Simulation summary

Q: What does DD-RSH-CAM give for Ca_Ge in orthorhombic GeSe?
A: The sole stable charge state is 0.00 e.

Q: What does r2SCAN+rVV10//rev-vdW-DF2 give for WOF₄* dissociation into WOF₃* and F* on the Si-terminated (112) surface of tetragonal WSi₂ with 5.6 preadsorbed I atoms per nm² (1.24 nm² surface supercell) (remark: the same calculation in rev-vdW-DF2 missed its lab check on clean surfaces' barriers; the layer has a lower arrangement that the search missed; the surface itself rearranges; the layer rearranges into a higher form than its reference, and a lower one may exist; may include a further rebuilding of the surface)?
A: The transition-state energy relative to the gas-phase reactant is 0.50 eV.

Q: What does DFT (r2SCAN) give for diamond (Fd-3m) with 1.56% of the C atoms replaced by Sn (2.8×10²¹ cm⁻³) (periodic dopants in charge state q = 0, undoped lattice parameters from r2SCAN, w/o SOC) (remark: not checked against measurements)?
A: The valence-band shift ΔEv relative to the undoped crystal, aligned at the host cores is 0.537 eV, the valence-band-edge spectral weight after doping is 64 %, the Sn character of the VBM is 14 %, the energy shift of the bottom of the conduction band on doping, with the cores of the host atoms lined up is -0.031 eV, the spectral weight PKm(k) of the conduction band edge state is 91 % and the Sn-projected weight of the conduction-band edge is 4.1 %.

Q: What does HSE06-D3(BJ)//r2SCAN+rVV10 give for the reaction O-Zr(C5H5)(NMe2)2* + H2O → O-Zr(C5H5)(NMe2)(OH)* + HNMe2 (co-reactant's ligand exchange; following O-H* + ZrCp(NMe2)3 → O-Zr(C5H5)(NMe2)2* + HNMe2; the grafted Zr is bonded to two O and one OH of the surface) on hydroxylated monoclinic ZrO₂(001), with 7.5 bridging OH per nm² (1.07 nm² surface cell) (remark: r2SCAN+rVV10 missed its lab check on barriers; a higher saddle may lie on the way; the barrier may be largely the molecule's release from another site)?
A: The energy barrier relative to the adsorbed reactants is 0.82 eV, the transition state energy ETS referenced to the non-interacting reactants is -0.02 eV and the reverse activation energy relative to the adsorbed products is 1.20 eV.

Q: What does DFT-PBEsol give for Al₃Sc (Pm-3m) (L12 phase, under P = 4 GPa, shear on the (111) plane in the [11-2] direction, remaining stress components relaxed, shear stress and strain referred to the hydrostatically compressed state)?
A: The shear component of the Cauchy stress at an imposed shear strain of 17.5% is 7.56 GPa, the shear component of the Cauchy stress at an imposed shear strain of 19.6% is 7.68 GPa, the shear component of the Cauchy stress at an imposed shear strain of 21% is 7.64 GPa, the shear component of the Cauchy stress at an imposed shear strain of 21.9% is 7.51 GPa, the shear component of the Cauchy stress at an imposed shear strain of 22.8% is 7.28 GPa and the shear component of the Cauchy stress at an imposed shear strain of 24.5% is 6.56 GPa.

Task: estimate the r2SCAN+rVV10 result for a freestanding Hf₀.₅Zr₀.₅O₂ membrane with (011) faces and 8 cation layers, derived from the polar oIII polymorph (Pca2_1) (polar c axis, alternating Hf/Zr planes, 3 × (O → NH) per 37 Å² surface cell on each side) (remark: not checked against measurements; includes the effect of the field from its faces' net charge; the bare film is only metastable; it may have no barrier to the lower form; only metastable).
Answer: ΔE per O → NH substitution vs. the bare slab (NH₃ in, H₂O out, negative if favorable) 0.983 eV

Q: What does DFT-PBEsol give for the band of the O-H stretch of hydrogen-bonded OH bonded to Ge (the higher in wavenumber of 2 such; one mode per cell) at the reacting site before the step Ge-O-H* + Hf(NMe2)4 → Ge-O-Hf(NMe2)3* + HNMe2 (earlier: GeCl4 binds at O-H and loses Cl as HCl, then H2O replaces the grafted group's Cl with OH, releasing HCl (three times)) on hydroxylated α-cristobalite SiO₂(101) (single silanols, 4.9 OH/nm²) (1.6 nm² supercell) (remark: such values missed their lab check in r2SCAN+rVV10)?
A: The harmonic frequency is 3275 cm^-1.

Task: estimate the LAK on r2SCAN geometries result for an H atom (of a hydroxyl; nearest O at 0.992 and 1.64 Å; its O has Ga at 1.92 Å (which has 4 O), Zn at 2.04 Å (4 O), Zn at 2.43 Å (5 O)) at interstitial H (charge -1; as a hydroxyl; nearest metals Zn at 2.3 Å, Ga at 2.4 Å, Ga at 2.5 Å, Ga at 2.7 Å and Ga at 2.8 Å) in a-Ga-Zn-O (cation ratio Ga:Zn = 2:1) (remark: such values missed their lab check, which had only other elements; a learned potential made the glass; metals trap two of the electrons; includes a lasting rearrangement of the glass).
Answer: ²H quadrupolar coupling constant (C_Q) 0.205 MHz and quadrupolar asymmetry 0.14

Q: What does hybrid DFT (HSE06) give for Ca_Sn in rutile SnO₂ (most favourable atomic arrangement for each defect charge) (remark: not checked against measurements)?
A: The relaxation volume in charge state -2 with the Fermi level at the valence band maximum is 12.4 Å³, the relaxation volume for q = -2, EF at the CBM is -5.2 Å³, the sensitivity of the defect formation energy to biaxial tensile strain in the (001) plane, charge state -2, electron chemical potential at the VBM is -185 meV/% and the strain sensitivity of the charged-state formation energy at the VBM, q = -2, uniaxial tensile stress along [100], signed per unit tensile strain is -39 meV/%.

Q: What does DFT (r2SCAN) give for a-In-Ti-O (In:Ti = 5:1) containing an H_i defect (averaged over O sites with O–In coordination number 3) (remark: a learned potential made the glass; not checked against measurements)?
A: The relative site energy versus the average O site (q = +1) is -0.28 eV.

Q: What does DD-r2SCAN give for V_Zn–Al_Zn in InGaZnO₄ (P2/m) (cation-ordered cell, M = 1 μB at charge +2, M = 0 μB at charge +1) (remark: one charge is never the lowest (negative U); such values missed their lab check)?
A: The full width at half maximum of the emission band at 0 K for electron capture at charge +2 is 0.59 eV.

Task: estimate the r2SCAN+rVV10 result for a single N atom adsorbed on monolayer MoTe₂ (remark: not checked against measurements; one such structure, met by chance).
Answer: adsorption energy from the isolated gas-phase atom, surface-incorporated or rearranged configuration -2.887 eV

Q: What does hybrid DFT (HSE06) give for Ba on Hf's site next to interstitial Cu in monoclinic HfO2 (P21/c) (charge +1, spin 1, about C1 symmetry, nucleus: Cu with 4 O at 1.90 to 1.93 Å and 2 Hf at 2.55 to 2.56 Å, part of the defect and with the most spin) (remark: transition-metal guests' couplings missed their lab check; much of the isotropic part may be the PAW potential's error; the orbital term is left out, and may be large)?
A: The principal value of A(⁶³Cu) closest to zero is -58.9 MHz, the ⁶³Cu principal hyperfine coupling constant (intermediate in magnitude) is -62.9 MHz, the principal value of A(⁶³Cu) with the largest magnitude is -445 MHz and the core-polarization contribution to the isotropic hyperfine coupling constant of ⁶³Cu is -95.9 MHz.

Q: What does r2SCAN+rVV10//rev-vdW-DF2 give for CH3CHI adsorbed on Ru(0001) precovered with 1.3 dmpd per nm² (1.59 nm² cell, dmpd: 2,4-dimethylpentadienyl) (remark: the same calculation in rev-vdW-DF2 missed its lab check on clean surfaces; the clean surface's cell may differ in width)?
A: The weakening of adsorption relative to the clean surface (positive if weaker) is -1.39 eV.

Task: estimate the HSE06 on r2SCAN geometries result for an In atom (with a share of the trapped electrons; neighbours O at 2.07, 2.12, 2.21 and 2.25 Å; nearest metal Zn at 2.87 Å; 2.32 Å from the defect) at an O vacancy holding one H (charge -1; as H on metal; the missing O was bonded to 3 In and 1 Zn; nearest metals In at 2.2 Å, In at 2.2 Å, Zn at 2.3 Å, In at 2.3 Å and In at 3.1 Å) in a-In-Zn-O (cation ratio In:Zn = 1:2) (remark: such values missed their lab check, which had only other elements; a learned potential made the glass; it may ionize in a larger cell; metals trap two of the electrons, and in HSE06 such forms are almost never as stable as charge +1).
Answer: C_Q (e²qQ/h) of ¹¹⁵In -216 MHz and quadrupolar asymmetry 0.67

Task: estimate the ωB97X-D3(BJ) result for the reactant complex of the gas-phase ligand exchange ScCl3 + GeH4 → ScHCl2 + GeH3Cl (singlet).
Answer: entropy relative to the separated reactants at 298 K and 1 bar -110.3 J/(mol K), d(Sc–Ge) of the additional bond between the reactants 3.15 Å, Mayer bond order (MBO) of the additional Sc–Ge bond linking the reactants 0.22 and Hirshfeld charge of the first reactant fragment -0.23 e